compound; case; functional; remark; result
free-standing ZrO2 slab (parent phase: polar orthorhombic Pca21, orientation: (100), cation layers: 8); unpassivated film, lattice optimized in the film plane, pre-relaxation areas, c is the polar axis; r²SCAN+rVV10; "not checked against measurements; the film left that phase as it relaxed, and what it became depends on the search"; "mean cation Bader charge in cation layer 1 (counted from the surface, mean of both faces) 2.62 e; mean cation Bader charge in cation layer 2 (counted from the surface, mean of both faces) 2.66 e; mean cation Bader charge in cation layer 3 (counted from the surface, mean of both faces) 2.67 e; mean cation Bader charge in cation layer 4 (counted from the surface, mean of both faces) 2.67 e"
free-standing HfO2 slab (parent phase: polar orthorhombic Pca21, orientation: (010), cation layers: 6); 1 × 2 surface unit cell, both faces bare, polar direction [001]; r²SCAN+rVV10; not checked against measurements; "mean cation Bader charge in cation layer 1 (counted from the surface, mean of both faces) 2.57 e; mean cation Bader charge in cation layer 2 (counted from the surface, mean of both faces) 2.65 e; mean cation Bader charge in cation layer 3 (counted from the surface, mean of both faces) 2.66 e"
free-standing (112) slab of tetragonal (P42/nmc) Hf0.5Zr0.5O2 with 8 cation layers; hkl relative to a 3.6 Å × 3.6 Å × 5.2 Å cell, alternating Hf and Zr cation planes, each surface covered with 3 HF per 37 Å² cell; r²SCAN+rVV10; "not checked against measurements; it may have no barrier to the lower form; only metastable"; "mean cation Bader charge in cation layer 1 (counted from the surface, mean of both faces) 2.73 e; mean cation Bader charge in cation layer 2 (counted from the surface, mean of both faces) 2.67 e; mean cation Bader charge in cation layer 3 (counted from the surface, mean of both faces) 2.68 e; mean cation Bader charge in cation layer 4 (counted from the surface, mean of both faces) 2.68 e"